Calculated properties

* wurtzite indium(III) antimonide(10-10) slab [P6_3mc], 8.1-Å-thick slab: PET-MAD-S 1.6 (machine-learned potential) surface energy σ 0.39 J m⁻²
* Fe3CoPdNi(010) slab [Amm2], 5.5-Å-thick slab: DFT (PBEsol) surface energy σ 2.54 J m⁻²
* orthorhombic lanthanum gallate(100) slab [Pnma], 11.0-Å-thick slab: DFT (PBEsol) surface energy σ 1.19 J m⁻²
* TiCrC2(11-20) slab [R-3m], 7.3-Å-thick slab: DFT (PBEsol) (remark: doubtful) surface energy σ 3.12 J m⁻²
* W2Ag [P-3m1], (11-20) surface, 4.6 Å film: DFT (PBE) surface energy σ 2.03 J m⁻²
* BaCo2As2(101) slab [I4/mmm], 3.7-Å-thick slab: r2SCAN+rVV10 (remark: doubtful: it includes the strain energy of another functional's geometry) surface energy σ 1.13 J m⁻²
* CoCu2(001) slab [I4/mmm], 22.0-Å-thick slab: MEAM (force field) surface energy σ 1.39 J m⁻²
* CaC2-type barium peroxide(001) slab, 10.3-Å-thick slab: r2SCAN+rVV10 surface energy σ 0.47 J m⁻²
* thallium indium disulfide-II(11-20) slab [R-3m], 7.7-Å-thick slab: DFT (LDA) (remark: doubtful: it includes the strain energy of another functional's geometry) surface energy σ 0.50 J m⁻²
* C3Si5(11-20) slab [R3m], 7.9-Å-thick slab: MACE-MPA-0 (machine-learned potential) surface energy σ 1.25 J m⁻²
* HfTiC2(10-10) slab [R-3m], 4.6-Å-thick slab: DFT (PBE) surface energy σ 4.00 J m⁻²
* PdAu(11-20) slab [R-3m], 7.1-Å-thick slab: DFT (r2SCAN) (remark: doubtful: it includes the strain energy of another functional's geometry) surface energy σ 1.43 J m⁻²
* TiNi3Al2(11-20) slab [P-3m1], 8.2-Å-thick slab: MEAM (force field) surface energy σ 1.90 J m⁻²
* TiNbRu2(110) slab [P4/mmm], 6.6-Å-thick slab: DFT (PBEsol) (remark: doubtful: it includes the strain energy of another functional's geometry) surface energy σ 2.71 J m⁻²
* Ir2Co(100) slab [Immm], 5.3-Å-thick slab: DFT (PBEsol) surface energy σ 3.20 J m⁻²
* LuN (lutetium mononitride) [Fm-3m], (001) slab, 11.9-Å-thick slab: r2SCAN+rVV10 (remark: doubtful: it includes the strain energy of another functional's geometry) surface energy σ 1.57 J m⁻²
* face-centered cubic iridium(001) slab, 15.3-Å-thick slab: SevenNet-l3i5 (machine-learned potential) surface energy σ 2.70 J m⁻²
* ZrGe (zirconium monogermanide) [P6_3/mmc], (10-10) slab, 9.9-Å-thick slab: DFT (PBEsol) (remark: doubtful: it includes the strain energy of another functional's geometry) surface energy σ 1.33 J m⁻²
* Mn2ZnAl(110) slab [P4/mmm], 3.8-Å-thick slab: DFT (PBE) (remark: doubtful: it includes the strain energy of another functional's geometry) surface energy σ 1.94 J m⁻²
* L10 CoPt(101) slab, 8.7-Å-thick slab: MACE-MPA-0 (machine-learned potential) surface energy σ 1.82 J m⁻²
* Ca2P(11-20) slab [R-3m], 6.2-Å-thick slab: DFT (PBE) surface energy σ 0.66 J m⁻²
* CoCu(10-10) slab [P-3m1], 6.5-Å-thick slab: DFT (PBE) surface energy σ 1.84 J m⁻²
* Ba2CaMoO6(110) slab [Fm-3m], 5.9-Å-thick slab: DFT (PBEsol) surface energy σ 0.86 J m⁻²
* marcasite-type RuSb2 [Pnnm], (100) surface, 6.0 Å film: revTPSS (remark: doubtful: it includes the strain energy of another functional's geometry) surface energy σ 1.89 J m⁻²